Crystal	Case	Functional	Remark	Result
CCHCHC(ads) on CO-precovered Rh(111) with a CO areal density of 4.0 × 10^14 cm⁻²	1.01 nm² surface supercell	optB88-vdW//rev-vdW-DF2	the same calculation in rev-vdW-DF2 missed its lab check on clean surfaces	energy of formation from CH$_4$(g) and H$_2$(g) 4.12 eV; adsorption energy difference from the bare surface (positive if weaker) -0.01 eV
CF$_3$C(O)O on the (111) surface of iridium precovered with 7.8 fluorine atoms per nm²	1.03 nm² surface supercell	RPBE//rev-vdW-DF2	the same calculation in rev-vdW-DF2 missed its lab check on clean surfaces	formation energy with H$_2$O(g), CH$_4$(g), HF(g) and H$_2$(g) as reference species 5.29 eV; adsorption energy difference from the bare surface (positive if weaker) 0.04 eV